{"compound": "rhombohedral Hf3Sn3N8", "space_group": "R-3m, no. 166", "method": "PET-OMAD-S (machine-learned potential)", "V/N [Å³/atom]": 13.2}
{"compound": "In2PAs", "space_group": "P-4m2", "system": "+2.25% biaxial strain in the (001) plane", "method": "DFT-LDA", "lowest zone-center optical phonon frequency (negative if imaginary) [1/cm]": 58.51}
{"compound": "trigonal Ba2TiVS6", "space_group": "P-3m1, no. 164", "system": "+0.75% biaxial strain in the (0001) plane", "method": "PET-OMat-S (machine-learned potential)", "strain energy [meV/atom]": 0.803, "mean in-plane normal stress in the tension-positive convention [GPa]": 0.742}
{"compound": "cubic MgAg2In", "space_group": "Fm-3m, no. 225", "system": "on the lattice of LiAg2In", "method": "GGA-PBEsol", "mean distance to the closest neighbouring atom [angstrom]": 2.817, "mean distance between the magnesium site and the 8 closest atoms [angstrom]": 2.817}
{"compound": "monoclinic TaWC", "space_group": "C2/m, no. 12", "system": "-3.6% biaxial strain in the (001) plane", "method": "GGA-PBE", "V/N [Å³/atom]": 12.6}
{"compound": "tetragonal ScAu2", "space_group": "I4/mmm, no. 139", "method": "GGA-PBEsol", "remark": "without LO-TO splitting", "maximum zone-center phonon frequency (no LO-TO splitting) [1/cm]": 219}
{"compound": "Sn2CGe", "space_group": "P-4m2", "method": "optB88-vdW", "remark": "without LO-TO splitting", "maximum zone-center phonon frequency (no LO-TO splitting) [1/cm]": 434}
{"compound": "Mg2Cd2SeTe3", "space_group": "Amm2", "system": "+1% uniaxial strain along [001]", "method": "GGA-PBE", "V/N [Å³/atom]": 33.6}